DFT results

Calculations on an O atom (neighbours Zn at 2.02 Å (which has 4 O), Ga at 2.07 Å (5 O), Zn at 2.10 Å (4 O), In at 2.21 Å (5 O); 3.83 Å from the defect) at an O vacancy (charge +2; the missing O was bonded to 4 Zn; nearest metals Zn at 2.0 Å, Zn at 2.1 Å, Zn at 2.1 Å, Zn at 2.3 Å and Ga at 3.3 Å) in amorphous multicomponent oxide with In, Ga and Zn cations in a mole ratio of 5:1:6 (1 eV smearing, energy calibration from the experimental ZnO peak position) with LAK with a full core hole on r2SCAN geometries (remark: not checked against measurements; a learned potential made the glass) yield a peak absorption cross section at the oxygen K edge (1st peak out of 6) of 0.64 Mb, a σ_peak (O K-edge, 2nd of 6 peaks) of 0.79 Mb, a σ_abs at the 3rd of 6 O K-edge peaks of 0.71 Mb, an O K-edge XAS peak cross-section (peak 4 of 6) of 0.67 Mb, an O K-edge XAS peak cross-section (peak 5 of 6) of 0.71 Mb and an O K-edge XAS peak cross-section (peak 6 of 6) of 0.36 Mb. Calculations on Cl-covered GaN(10-10) at a coverage of 6.1 Cl atoms/nm², starting from the clean surface (0.99 nm^2 surface supercell) with HSE06//r2SCAN+rVV10 (remark: a rebuilt layer, which a real surface needn't reach) yield an E_HOMO of the slab's top half (vs. vacuum level) of -7.13 eV and a LUMO level of the upper half of the slab relative to vacuum of -4.33 eV. Calculations on the K interstitial in zincblende boron monophosphide with r²SCAN (remark: this charge state isn't settled) yield a r_min(K–B), charge state q = 0 of 2.32 Å. With DD-RSH-CAM, we obtain for a Mo atom occupying a Cd lattice site in ordered Mg0.75Cd0.25Te in P-43m, cubic (ordered alloy) an emission linewidth at 300 K for electron capture by the +1 charge state of 0.34 eV.